Relaxed structures from a DFT study of the reaction O-H* + TiF4 → O-TiF3* + HF (first ligand exchange) on hydroxylated anatase TiO2(001), with 4.7 terminal OH per nm²

They can include metastable forms and reference structures, such as a clean host or a free molecule. Learned potentials proposed many of the starting structures, and made any amorphous part.

A slab (F4H12O78Ti37), relaxed in r2SCAN+rVV10 with the first 63 atoms held:
131
Lattice="11.3252 0 0 0 11.3252 0 0 0 27.5" pbc="T T F"
H 8.209 0.358 6
H 1.219 0.565 6.51
H 5.074 3.08 6.616
O 7.602 0.597 6.709
H 11.316 2.146 6.725
O 0.296 0.587 6.818
O 3.492 0.589 6.821
H 3.692 1.567 6.768
H 7.426 2.144 6.76
O 11.254 3.138 6.788
O 4.137 3.077 6.883
O 7.269 3.125 6.881
O 0.017 5.879 7.621
O 3.733 5.895 7.627
O 7.56 5.909 7.598
O 11.28 9.149 7.622
O 3.805 9.166 7.598
O 7.571 9.197 7.658
Ti 11.31 4.165 8.206
Ti 3.755 10.856 8.22
Ti 7.536 10.867 8.233
Ti 3.772 4.221 8.28
Ti 7.527 4.213 8.252
Ti 11.322 10.812 8.269
Ti -0.001 7.499 8.414
Ti 3.772 7.538 8.405
Ti 7.549 7.511 8.417
O 5.666 11.151 8.643
O 1.909 3.917 8.657
O 9.411 4.004 8.693
O 9.453 11.131 8.65
O 5.644 4.198 8.778
O 5.663 7.532 8.775
O 9.434 7.519 8.785
O 1.884 7.566 8.78
O 1.871 10.9 8.752
O 3.765 3.738 10.233
O 7.541 3.722 10.218
O 11.323 3.737 10.187
O 7.551 11.246 10.197
O 11.315 11.25 10.237
O 3.781 11.277 10.204
O 3.774 7.502 10.328
O 7.546 7.479 10.333
O 11.324 7.494 10.337
Ti 1.874 3.714 10.639
Ti 9.431 3.734 10.633
Ti 5.655 11.305 10.639
Ti 9.438 11.298 10.65
Ti 5.659 3.75 10.664
Ti 1.887 7.501 10.727
Ti 5.658 7.518 10.728
Ti 9.437 7.509 10.728
Ti 1.89 11.271 10.658
O 1.876 1.839 11.058
O 5.665 1.846 11.059
O 9.434 1.844 11.06
O 1.883 5.615 11.093
O 5.657 5.631 11.125
O 9.435 5.617 11.103
O 1.894 9.389 11.119
O 5.66 9.404 11.093
O 9.427 9.398 11.096
O 1.889 11.287 12.639
O 5.656 11.296 12.619
O 9.432 11.293 12.635
O 1.886 3.723 12.671
O 5.654 3.731 12.69
O 9.433 3.731 12.684
O 1.888 7.498 12.7
O 5.655 7.519 12.7
O 9.432 7.517 12.669
Ti 1.887 9.404 13.038
Ti 5.655 9.418 13.029
Ti 9.432 9.415 13.024
Ti 1.886 1.84 13.095
Ti 5.656 1.844 13.096
Ti 9.434 1.861 13.099
Ti 1.888 5.584 13.122
Ti 5.654 5.595 13.127
Ti 9.433 5.608 13.102
O 3.772 9.44 13.428
O 7.546 9.431 13.422
O 11.32 9.422 13.424
O 3.772 1.848 13.534
O 7.55 1.834 13.518
O 11.317 1.832 13.517
O 0.003 5.621 13.546
O 3.772 5.642 13.572
O 7.538 5.628 13.552
O 5.672 1.542 15.024
O 1.871 1.551 15.027
O 9.434 5.987 15.007
O 9.433 9.328 14.979
O 1.886 9.426 14.984
O 5.656 9.431 14.976
O 9.434 1.621 15.064
O 1.875 5.728 15.11
O 5.667 5.733 15.122
Ti 3.772 9.424 15.346
Ti 7.547 9.388 15.336
Ti 11.318 9.385 15.337
Ti 0.008 1.375 15.488
Ti 3.772 1.409 15.516
Ti 7.535 1.375 15.489
Ti 7.557 6.063 15.517
Ti 11.312 6.06 15.511
Ti 3.774 6.036 15.556
O 0.091 7.735 16.092
O 3.763 7.716 16.079
O 7.451 7.739 16.094
O 7.597 11.028 16.121
O 11.272 11.028 16.119
O 3.77 11.026 16.154
O 0.086 2.47 16.934
O 3.778 2.495 16.871
O 7.456 2.471 16.933
H 0.012 4.037 16.937
H 7.53 4.045 16.946
O 7.846 4.994 16.982
O 11.031 4.991 16.976
H 3.78 3.473 17.067
O 3.772 5.044 17.107
H 8.152 2.472 17.623
H 10.715 2.471 17.624
F 9.439 6.887 17.928
H 3.571 5.416 17.972
F 9.437 3.317 18.389
Ti 9.438 5.217 18.558
F 8.109 5.291 19.703
F 10.779 5.29 19.693

A slab (F4H12O78Ti37), relaxed in r2SCAN+rVV10 with the first 63 atoms held:
131
Lattice="11.3252 0 0 0 11.3252 0 0 0 27.5" pbc="T T F"
H 8.209 0.358 6
H 1.219 0.565 6.51
H 5.074 3.08 6.616
O 7.602 0.597 6.709
H 11.316 2.146 6.725
O 0.296 0.587 6.818
O 3.492 0.589 6.821
H 3.692 1.567 6.768
H 7.426 2.144 6.76
O 11.254 3.138 6.788
O 4.137 3.077 6.883
O 7.269 3.125 6.881
O 0.017 5.879 7.621
O 3.733 5.895 7.627
O 7.56 5.909 7.598
O 11.28 9.149 7.622
O 3.805 9.166 7.598
O 7.571 9.197 7.658
Ti 11.31 4.165 8.206
Ti 3.755 10.856 8.22
Ti 7.536 10.867 8.233
Ti 3.772 4.221 8.28
Ti 7.527 4.213 8.252
Ti 11.322 10.812 8.269
Ti -0.001 7.499 8.414
Ti 3.772 7.538 8.405
Ti 7.549 7.511 8.417
O 5.666 11.151 8.643
O 1.909 3.917 8.657
O 9.411 4.004 8.693
O 9.453 11.131 8.65
O 5.644 4.198 8.778
O 5.663 7.532 8.775
O 9.434 7.519 8.785
O 1.884 7.566 8.78
O 1.871 10.9 8.752
O 3.765 3.738 10.233
O 7.541 3.722 10.218
O 11.323 3.737 10.187
O 7.551 11.246 10.197
O 11.315 11.25 10.237
O 3.781 11.277 10.204
O 3.774 7.502 10.328
O 7.546 7.479 10.333
O 11.324 7.494 10.337
Ti 1.874 3.714 10.639
Ti 9.431 3.734 10.633
Ti 5.655 11.305 10.639
Ti 9.438 11.298 10.65
Ti 5.659 3.75 10.664
Ti 1.887 7.501 10.727
Ti 5.658 7.518 10.728
Ti 9.437 7.509 10.728
Ti 1.89 11.271 10.658
O 1.876 1.839 11.058
O 5.665 1.846 11.059
O 9.434 1.844 11.06
O 1.883 5.615 11.093
O 5.657 5.631 11.125
O 9.435 5.617 11.103
O 1.894 9.389 11.119
O 5.66 9.404 11.093
O 9.427 9.398 11.096
O 1.899 11.276 12.618
O 5.656 11.303 12.627
O 9.434 11.299 12.639
O 1.882 3.718 12.671
O 5.663 3.733 12.69
O 9.427 3.731 12.681
O 1.876 7.494 12.704
O 5.657 7.522 12.697
O 9.446 7.518 12.671
Ti 1.889 9.394 13.04
Ti 5.66 9.423 13.029
Ti 9.439 9.418 13.027
Ti 1.892 1.818 13.075
Ti 5.66 1.854 13.101
Ti 9.431 1.871 13.098
Ti 1.877 5.572 13.125
Ti 5.656 5.604 13.127
Ti 9.432 5.614 13.108
O 0 9.434 13.433
O 3.773 9.43 13.427
O 7.552 9.428 13.417
O 7.552 1.825 13.535
O 11.318 1.831 13.509
O 3.777 1.858 13.523
O 7.539 5.634 13.545
O 3.764 5.642 13.565
O 11.324 5.608 13.564
O 1.882 1.37 14.953
O 9.426 5.992 15.01
O 9.437 9.343 14.981
O 1.894 9.441 14.99
O 5.66 9.457 14.968
O 5.655 1.625 15.061
O 9.453 1.699 15.092
O 1.876 5.697 15.126
O 5.662 5.778 15.101
Ti 3.777 9.424 15.348
Ti 7.553 9.416 15.334
Ti 11.324 9.395 15.348
Ti 0.006 1.384 15.461
Ti 3.753 1.393 15.494
Ti 7.536 1.419 15.512
Ti 3.763 6.039 15.538
Ti 11.3 6.042 15.537
Ti 7.551 6.097 15.515
O 0.1 7.73 16.08
O 3.782 7.722 16.073
O 7.44 7.776 16.093
O 11.271 11.041 16.124
O 7.596 11.064 16.111
O 3.802 11.032 16.162
O 3.478 2.506 16.837
O 0.432 2.563 16.799
O 7.488 2.502 16.954
H 3.66 3.477 17.008
H 11.246 4.016 16.992
H 7.473 4.086 16.951
O 7.749 5.046 16.988
O 10.976 4.985 16.996
H 1.369 2.558 17.07
O 3.829 5.02 17.078
H 8.235 2.581 17.6
H 4.293 5.318 17.869
F 9.415 6.913 17.875
F 9.371 3.421 18.384
Ti 9.414 5.268 18.59
F 8.063 5.408 19.711
F 10.744 5.382 19.73

A slab (F4H12O78Ti37), relaxed in r2SCAN+rVV10 with the first 63 atoms held:
131
Lattice="11.3252 0 0 0 11.3252 0 0 0 27.5" pbc="T T F"
H 8.209 0.358 6
H 1.219 0.565 6.51
H 5.074 3.08 6.616
O 7.602 0.597 6.709
H 11.316 2.146 6.725
O 0.296 0.587 6.818
O 3.492 0.589 6.821
H 3.692 1.567 6.768
H 7.426 2.144 6.76
O 11.254 3.138 6.788
O 4.137 3.077 6.883
O 7.269 3.125 6.881
O 0.017 5.879 7.621
O 3.733 5.895 7.627
O 7.56 5.909 7.598
O 11.28 9.149 7.622
O 3.805 9.166 7.598
O 7.571 9.197 7.658
Ti 11.31 4.165 8.206
Ti 3.755 10.856 8.22
Ti 7.536 10.867 8.233
Ti 3.772 4.221 8.28
Ti 7.527 4.213 8.252
Ti 11.322 10.812 8.269
Ti -0.001 7.499 8.414
Ti 3.772 7.538 8.405
Ti 7.549 7.511 8.417
O 5.666 11.151 8.643
O 1.909 3.917 8.657
O 9.411 4.004 8.693
O 9.453 11.131 8.65
O 5.644 4.198 8.778
O 5.663 7.532 8.775
O 9.434 7.519 8.785
O 1.884 7.566 8.78
O 1.871 10.9 8.752
O 3.765 3.738 10.233
O 7.541 3.722 10.218
O 11.323 3.737 10.187
O 7.551 11.246 10.197
O 11.315 11.25 10.237
O 3.781 11.277 10.204
O 3.774 7.502 10.328
O 7.546 7.479 10.333
O 11.324 7.494 10.337
Ti 1.874 3.714 10.639
Ti 9.431 3.734 10.633
Ti 5.655 11.305 10.639
Ti 9.438 11.298 10.65
Ti 5.659 3.75 10.664
Ti 1.887 7.501 10.727
Ti 5.658 7.518 10.728
Ti 9.437 7.509 10.728
Ti 1.89 11.271 10.658
O 1.876 1.839 11.058
O 5.665 1.846 11.059
O 9.434 1.844 11.06
O 1.883 5.615 11.093
O 5.657 5.631 11.125
O 9.435 5.617 11.103
O 1.894 9.389 11.119
O 5.66 9.404 11.093
O 9.427 9.398 11.096
O 1.889 11.292 12.648
O 5.653 11.289 12.612
O 9.428 11.294 12.635
O 1.867 3.719 12.67
O 5.665 3.725 12.694
O 9.439 3.726 12.68
O 1.894 7.507 12.691
O 5.653 7.52 12.694
O 9.428 7.513 12.683
Ti 1.891 9.408 13.037
Ti 5.656 9.412 13.03
Ti 9.421 9.414 13.026
Ti 1.888 1.848 13.101
Ti 5.654 1.837 13.087
Ti 9.424 1.864 13.092
Ti 1.895 5.594 13.109
Ti 5.663 5.596 13.128
Ti 9.425 5.602 13.117
O 3.771 9.429 13.435
O 7.542 9.409 13.427
O 11.32 9.41 13.42
O 3.766 1.847 13.531
O 7.552 1.821 13.509
O 11.312 1.81 13.541
O 0 5.63 13.535
O 3.774 5.615 13.543
O 7.545 5.617 13.565
O 5.671 1.479 14.995
O 5.655 9.435 14.984
O 9.435 9.406 14.976
O 1.878 9.451 14.988
O 1.878 1.648 15.064
O 9.413 1.686 15.083
O 1.886 5.847 15.054
O 5.644 5.823 15.096
O 9.453 5.879 15.053
Ti 11.317 9.42 15.324
Ti 3.771 9.435 15.356
Ti 7.542 9.389 15.352
Ti 0 1.424 15.499
Ti 3.782 1.42 15.516
Ti 7.545 1.38 15.483
Ti 0.001 6.09 15.486
Ti 3.779 6.08 15.526
Ti 7.557 6.055 15.558
O 0.032 7.767 16.08
O 3.745 7.763 16.104
O 7.535 7.77 16.139
O 7.577 11.044 16.131
O 11.286 11.087 16.105
O 3.753 11.054 16.163
O 3.966 2.505 16.887
O 7.28 2.48 16.935
H 0.047 4.051 16.939
O 0.015 2.547 16.951
H 3.851 3.497 17.004
H 7.583 4.042 17.045
O 3.682 5.038 17.024
O 7.63 5.033 16.975
O 0.024 5.063 17.008
H 6.39 2.436 17.319
H 3.062 5.31 17.731
H 10.942 2.394 17.819
F 10.245 6.868 18.637
F 1.787 5.837 18.815
Ti 0.022 5.581 19.106
F 10.735 3.907 19.251
F 0.082 5.918 20.829

A slab (F4H12O78Ti37), relaxed in r2SCAN+rVV10 with the first 63 atoms held:
131
Lattice="11.3252 0 0 0 11.3252 0 0 0 27.5" pbc="T T F"
H 8.209 0.358 6
H 1.219 0.565 6.51
H 5.074 3.08 6.616
O 7.602 0.597 6.709
H 11.316 2.146 6.725
O 0.296 0.587 6.818
O 3.492 0.589 6.821
H 3.692 1.567 6.768
H 7.426 2.144 6.76
O 11.254 3.138 6.788
O 4.137 3.077 6.883
O 7.269 3.125 6.881
O 0.017 5.879 7.621
O 3.733 5.895 7.627
O 7.56 5.909 7.598
O 11.28 9.149 7.622
O 3.805 9.166 7.598
O 7.571 9.197 7.658
Ti 11.31 4.165 8.206
Ti 3.755 10.856 8.22
Ti 7.536 10.867 8.233
Ti 3.772 4.221 8.28
Ti 7.527 4.213 8.252
Ti 11.322 10.812 8.269
Ti -0.001 7.499 8.414
Ti 3.772 7.538 8.405
Ti 7.549 7.511 8.417
O 9.453 11.131 8.65
O 5.666 11.151 8.643
O 1.91 3.917 8.657
O 9.411 4.004 8.693
O 5.644 4.198 8.778
O 5.663 7.532 8.775
O 9.434 7.519 8.785
O 1.884 7.566 8.78
O 1.871 10.9 8.752
O 3.765 3.738 10.233
O 7.541 3.722 10.218
O 11.323 3.737 10.187
O 7.551 11.246 10.197
O 11.315 11.25 10.237
O 3.781 11.277 10.204
O 3.774 7.502 10.328
O 7.546 7.479 10.333
O 11.324 7.494 10.337
Ti 1.874 3.714 10.639
Ti 9.431 3.734 10.633
Ti 5.655 11.305 10.639
Ti 9.438 11.298 10.65
Ti 5.659 3.75 10.664
Ti 1.887 7.501 10.727
Ti 5.658 7.518 10.728
Ti 9.437 7.51 10.728
Ti 1.89 11.271 10.658
O 1.876 1.839 11.058
O 5.665 1.846 11.06
O 9.434 1.844 11.06
O 1.883 5.615 11.093
O 5.657 5.632 11.125
O 9.435 5.617 11.103
O 1.894 9.389 11.119
O 5.66 9.404 11.093
O 9.427 9.398 11.096
O 1.888 11.287 12.639
O 5.656 11.296 12.619
O 9.433 11.293 12.635
O 1.886 3.723 12.67
O 5.653 3.732 12.69
O 9.432 3.731 12.684
O 1.888 7.498 12.7
O 5.655 7.52 12.7
O 9.433 7.517 12.669
Ti 1.888 9.403 13.038
Ti 5.656 9.418 13.029
Ti 9.433 9.415 13.025
Ti 1.884 1.839 13.095
Ti 5.654 1.844 13.096
Ti 9.432 1.861 13.099
Ti 1.888 5.583 13.121
Ti 5.654 5.595 13.128
Ti 9.434 5.608 13.102
O 3.772 9.441 13.428
O 7.547 9.431 13.422
O 11.321 9.422 13.425
O 3.771 1.849 13.534
O 7.55 1.835 13.518
O 11.317 1.833 13.518
O 0.003 5.621 13.546
O 3.771 5.642 13.572
O 7.538 5.629 13.551
O 1.871 1.55 15.027
O 5.672 1.542 15.024
O 9.434 5.988 15.006
O 9.433 9.327 14.979
O 1.887 9.424 14.986
O 5.657 9.435 14.976
O 9.434 1.62 15.064
O 1.874 5.724 15.11
O 5.667 5.735 15.121
Ti 3.772 9.425 15.346
Ti 7.548 9.389 15.336
Ti 11.319 9.385 15.337
Ti 0.008 1.374 15.489
Ti 3.771 1.41 15.516
Ti 7.535 1.375 15.489
Ti 7.557 6.064 15.516
Ti 11.311 6.059 15.512
Ti 3.771 6.035 15.556
O 0.091 7.734 16.092
O 3.77 7.716 16.079
O 7.451 7.74 16.094
O 7.598 11.029 16.122
O 11.272 11.027 16.119
O 3.769 11.027 16.155
O 0.085 2.469 16.934
O 3.775 2.499 16.868
O 7.455 2.472 16.932
H 0.012 4.04 16.941
H 7.53 4.045 16.943
O 7.845 4.995 16.98
O 11.025 4.992 16.978
H 3.772 3.475 17.071
O 3.766 5.049 17.11
H 8.152 2.475 17.622
H 10.713 2.472 17.624
F 9.436 6.887 17.931
H 3.72 5.442 17.988
F 9.433 3.317 18.389
Ti 9.435 5.217 18.559
F 8.103 5.29 19.701
F 10.772 5.288 19.697

A slab (F3H11O78Ti37), relaxed in r2SCAN+rVV10 with the first 63 atoms held:
129
Lattice="11.3252 0 0 0 11.3252 0 0 0 27.5" pbc="T T F"
H 8.209 0.358 6
H 1.219 0.565 6.51
H 5.074 3.08 6.616
O 7.602 0.597 6.709
H 11.316 2.146 6.725
O 0.296 0.587 6.818
O 3.492 0.589 6.821
H 3.692 1.567 6.768
H 7.426 2.144 6.76
O 11.254 3.138 6.788
O 4.137 3.077 6.883
O 7.269 3.125 6.881
O 0.017 5.879 7.621
O 3.733 5.895 7.627
O 7.56 5.909 7.598
O 11.28 9.149 7.622
O 3.805 9.166 7.598
O 7.571 9.197 7.658
Ti 11.31 4.165 8.206
Ti 3.755 10.856 8.22
Ti 7.536 10.867 8.233
Ti 3.772 4.221 8.28
Ti 7.527 4.213 8.252
Ti 11.322 10.812 8.269
Ti -0.001 7.499 8.414
Ti 3.772 7.538 8.405
Ti 7.549 7.511 8.417
O 5.666 11.151 8.643
O 1.909 3.917 8.657
O 9.411 4.004 8.693
O 9.453 11.131 8.65
O 5.644 4.198 8.778
O 5.663 7.532 8.775
O 9.434 7.519 8.785
O 1.884 7.566 8.78
O 1.871 10.9 8.752
O 3.765 3.738 10.233
O 7.541 3.722 10.218
O 11.323 3.737 10.187
O 7.551 11.246 10.197
O 11.315 11.25 10.237
O 3.781 11.277 10.204
O 3.774 7.502 10.328
O 7.546 7.479 10.333
O 11.324 7.494 10.337
Ti 1.874 3.714 10.639
Ti 9.431 3.734 10.633
Ti 5.655 11.305 10.639
Ti 9.438 11.298 10.65
Ti 5.659 3.75 10.664
Ti 1.887 7.501 10.727
Ti 5.658 7.518 10.728
Ti 9.437 7.509 10.728
Ti 1.89 11.271 10.658
O 1.876 1.839 11.058
O 5.665 1.846 11.059
O 9.434 1.844 11.06
O 1.883 5.615 11.093
O 5.657 5.631 11.125
O 9.435 5.617 11.103
O 1.894 9.389 11.119
O 5.66 9.404 11.093
O 9.427 9.398 11.096
O 1.888 11.289 12.645
O 5.658 11.287 12.608
O 9.433 11.299 12.642
O 1.875 3.721 12.67
O 5.651 3.728 12.694
O 9.443 3.733 12.681
O 1.887 7.496 12.7
O 5.652 7.515 12.697
O 9.424 7.521 12.662
Ti 1.886 9.404 13.04
Ti 5.656 9.41 13.032
Ti 9.427 9.423 13.028
Ti 1.887 1.838 13.108
Ti 5.656 1.83 13.087
Ti 9.443 1.873 13.102
Ti 1.878 5.58 13.115
Ti 5.653 5.59 13.124
Ti 9.424 5.619 13.093
O 3.772 9.429 13.431
O 7.543 9.415 13.43
O 11.318 9.413 13.421
O 3.775 1.846 13.525
O 7.56 1.832 13.515
O 11.319 1.827 13.543
O 7.535 5.608 13.546
O 11.324 5.628 13.536
O 3.758 5.632 13.569
O 5.677 1.431 14.979
O 1.895 1.593 15.048
O 9.438 6.073 14.973
O 1.88 9.427 14.982
O 5.656 9.418 14.983
O 9.433 9.363 14.978
O 9.424 1.717 15.099
O 1.849 5.735 15.134
O 5.658 5.785 15.112
Ti 11.317 9.41 15.335
Ti 3.769 9.407 15.353
Ti 7.544 9.391 15.353
Ti 0.011 1.43 15.531
Ti 3.791 1.379 15.506
Ti 7.553 1.389 15.477
Ti 3.777 6.043 15.534
Ti 7.559 6.076 15.513
Ti 11.305 6.082 15.494
O 3.735 7.728 16.096
O 0.056 7.753 16.106
O 7.504 7.764 16.149
O 7.596 11.046 16.12
O 11.285 11.058 16.102
O 3.758 11.017 16.166
O 4.003 2.46 16.877
O 7.222 2.525 16.889
O 7.909 4.993 16.882
O 10.771 5.021 16.937
O 0.133 2.459 16.977
H 3.954 3.463 16.96
H 7.666 4.026 16.983
O 3.785 4.981 17.017
H 9.79 5 17.033
H 6.322 2.483 17.252
H 3.036 5.046 17.649
Ti 0.228 3.603 18.375
F 1.582 4.822 18.406
F 9.993 3.888 19.149
F 0.943 2.534 19.578

A slab (F3H11O78Ti37), relaxed in r2SCAN+rVV10 with the first 63 atoms held:
129
Lattice="11.3252 0 0 0 11.3252 0 0 0 27.5" pbc="T T F"
H 8.209 0.358 6
H 1.219 0.565 6.51
H 5.074 3.08 6.616
O 7.602 0.597 6.709
H 11.316 2.146 6.725
O 0.296 0.587 6.818
O 3.492 0.589 6.821
H 3.692 1.567 6.768
H 7.426 2.144 6.76
O 11.254 3.138 6.788
O 4.137 3.077 6.883
O 7.269 3.125 6.881
O 0.017 5.879 7.621
O 3.733 5.895 7.627
O 7.56 5.909 7.598
O 11.28 9.149 7.622
O 3.805 9.166 7.598
O 7.571 9.197 7.658
Ti 11.31 4.165 8.206
Ti 3.755 10.856 8.22
Ti 7.536 10.867 8.233
Ti 3.772 4.221 8.28
Ti 7.527 4.213 8.252
Ti 11.322 10.812 8.269
Ti -0.001 7.499 8.414
Ti 3.772 7.538 8.405
Ti 7.549 7.511 8.417
O 5.666 11.151 8.643
O 1.909 3.917 8.657
O 9.411 4.004 8.693
O 9.453 11.131 8.65
O 5.644 4.198 8.778
O 5.663 7.532 8.775
O 9.434 7.519 8.785
O 1.884 7.566 8.78
O 1.871 10.9 8.752
O 3.765 3.738 10.233
O 7.541 3.722 10.218
O 11.323 3.737 10.187
O 7.551 11.246 10.197
O 11.315 11.25 10.237
O 3.781 11.277 10.204
O 3.774 7.502 10.328
O 7.546 7.479 10.333
O 11.324 7.494 10.337
Ti 1.874 3.714 10.639
Ti 9.431 3.734 10.633
Ti 5.655 11.305 10.639
Ti 9.438 11.298 10.65
Ti 5.659 3.75 10.664
Ti 1.887 7.501 10.727
Ti 5.658 7.518 10.728
Ti 9.437 7.509 10.728
Ti 1.89 11.271 10.658
O 1.876 1.839 11.058
O 5.665 1.846 11.059
O 9.434 1.844 11.06
O 1.883 5.615 11.093
O 5.657 5.631 11.125
O 9.435 5.617 11.103
O 1.894 9.389 11.119
O 5.66 9.404 11.093
O 9.427 9.398 11.096
O 1.893 11.284 12.638
O 5.671 11.294 12.624
O 9.424 11.294 12.636
O 1.883 3.721 12.671
O 5.65 3.732 12.692
O 9.438 3.733 12.683
O 1.886 7.496 12.7
O 5.646 7.516 12.695
O 9.43 7.52 12.664
Ti 1.888 9.402 13.039
Ti 5.654 9.417 13.03
Ti 9.43 9.419 13.026
Ti 1.897 1.833 13.101
Ti 5.666 1.844 13.104
Ti 9.445 1.864 13.102
Ti 1.878 5.577 13.115
Ti 5.644 5.597 13.122
Ti 9.422 5.612 13.093
O 3.772 9.432 13.43
O 7.544 9.398 13.428
O 11.318 9.42 13.423
O 0 1.832 13.522
O 3.784 1.841 13.531
O 7.56 1.84 13.536
O -0.001 5.628 13.539
O 7.53 5.613 13.544
O 3.752 5.632 13.571
O 1.889 1.532 15.02
O 5.684 1.558 15.034
O 9.434 6.046 14.979
O 1.881 9.428 14.983
O 5.659 9.416 14.982
O 9.431 9.376 14.981
O 9.444 1.647 15.064
O 1.847 5.726 15.142
O 5.65 5.799 15.107
Ti 7.544 9.384 15.344
Ti 11.32 9.406 15.337
Ti 3.769 9.411 15.353
Ti 0.016 1.401 15.504
Ti 3.783 1.389 15.52
Ti 7.557 1.394 15.509
Ti 3.774 6.045 15.545
Ti 7.55 6.073 15.506
Ti 11.305 6.073 15.495
O 0.049 7.745 16.1
O 3.731 7.733 16.1
O 7.509 7.767 16.142
O 11.288 11.04 16.123
O 7.575 11.058 16.119
O 3.781 11.016 16.166
O 0.143 2.464 16.928
O 3.804 2.458 16.898
O 7.851 4.996 16.883
O 7.525 2.466 17.006
H 3.891 3.451 16.994
H 7.687 4.017 17.015
O 3.792 5.006 17.04
O 10.769 5.032 16.96
H 9.79 5.017 17.051
H 3.045 5.067 17.671
H 7.459 2.115 17.901
Ti 0.205 3.567 18.349
F 1.567 4.773 18.432
F 9.924 3.788 19.072
F 0.872 2.479 19.566

A slab (F3H11O78Ti37), relaxed in r2SCAN+rVV10 with the first 63 atoms held:
129
Lattice="11.3252 0 0 0 11.3252 0 0 0 27.5" pbc="T T F"
H 8.209 0.358 6
H 1.219 0.565 6.51
H 5.074 3.08 6.616
O 7.602 0.597 6.709
H 11.316 2.146 6.725
O 0.296 0.587 6.818
O 3.492 0.589 6.821
H 3.692 1.567 6.768
H 7.426 2.144 6.76
O 11.254 3.138 6.788
O 4.137 3.077 6.883
O 7.269 3.125 6.881
O 0.017 5.879 7.621
O 3.733 5.895 7.627
O 7.56 5.909 7.598
O 11.28 9.149 7.622
O 3.805 9.166 7.598
O 7.571 9.197 7.658
Ti 11.31 4.165 8.206
Ti 3.755 10.856 8.22
Ti 7.536 10.867 8.233
Ti 3.772 4.221 8.28
Ti 7.527 4.213 8.252
Ti 11.322 10.812 8.269
Ti -0.001 7.499 8.414
Ti 3.772 7.538 8.405
Ti 7.549 7.511 8.417
O 5.666 11.151 8.643
O 1.909 3.917 8.657
O 9.411 4.004 8.693
O 9.453 11.131 8.65
O 5.644 4.198 8.778
O 5.663 7.532 8.775
O 9.434 7.519 8.785
O 1.884 7.566 8.78
O 1.871 10.9 8.752
O 3.765 3.738 10.233
O 7.541 3.722 10.218
O 11.323 3.737 10.187
O 7.551 11.246 10.197
O 11.315 11.25 10.237
O 3.781 11.277 10.204
O 3.774 7.502 10.328
O 7.546 7.479 10.333
O 11.324 7.494 10.337
Ti 1.874 3.714 10.639
Ti 9.431 3.734 10.633
Ti 5.655 11.305 10.639
Ti 9.438 11.298 10.65
Ti 5.659 3.75 10.664
Ti 1.887 7.501 10.727
Ti 5.658 7.518 10.728
Ti 9.437 7.509 10.728
Ti 1.89 11.271 10.658
O 1.876 1.839 11.058
O 5.665 1.846 11.059
O 9.434 1.844 11.06
O 1.883 5.615 11.093
O 5.657 5.631 11.125
O 9.435 5.617 11.103
O 1.894 9.389 11.119
O 5.66 9.404 11.093
O 9.427 9.398 11.096
O 1.891 11.283 12.637
O 5.654 11.295 12.618
O 9.436 11.295 12.63
O 1.882 3.73 12.67
O 5.653 3.738 12.693
O 9.437 3.737 12.683
O 1.891 7.496 12.698
O 5.648 7.52 12.695
O 9.422 7.516 12.678
Ti 1.887 9.404 13.039
Ti 5.65 9.419 13.03
Ti 9.426 9.417 13.026
Ti 1.892 1.833 13.098
Ti 5.661 1.84 13.106
Ti 9.444 1.854 13.103
Ti 1.883 5.579 13.112
Ti 5.646 5.596 13.117
Ti 9.419 5.6 13.097
O 3.77 9.449 13.432
O 11.317 9.436 13.42
O 7.541 9.465 13.425
O 0.005 1.855 13.516
O 3.775 1.862 13.526
O 7.558 1.862 13.531
O 0 5.658 13.544
O 7.529 5.653 13.539
O 3.759 5.647 13.579
O 1.884 1.49 15.009
O 5.666 1.497 15.009
O 9.458 1.571 15.034
O 9.419 5.878 15.031
O 9.428 9.332 14.976
O 1.879 9.37 14.983
O 5.656 9.366 14.98
O 5.666 5.757 15.127
O 1.857 5.687 15.156
Ti 7.541 9.415 15.341
Ti 11.317 9.381 15.33
Ti 3.768 9.387 15.355
Ti 0.013 1.371 15.497
Ti 3.781 1.365 15.504
Ti 7.555 1.403 15.501
Ti 0.001 6.031 15.504
Ti 7.549 6.075 15.513
Ti 3.782 6.021 15.558
O 0.023 7.703 16.082
O 3.741 7.703 16.11
O 7.506 7.725 16.115
O 7.57 11.014 16.138
O 11.299 11.004 16.119
O 3.771 10.986 16.161
O 0.118 2.442 16.914
O 3.788 2.446 16.868
O 7.549 2.486 16.869
H 3.905 3.432 16.983
H 7.66 3.458 17.027
O 10.86 5.026 17.023
O 3.826 4.993 17.065
H 9.892 5.025 17.149
O 7.824 5.055 17.058
H 3.082 5.023 17.702
H 7.475 5.36 17.904
Ti 0.231 3.489 18.38
F 1.652 4.613 18.505
F 9.989 3.856 19.132
F 0.802 2.318 19.564
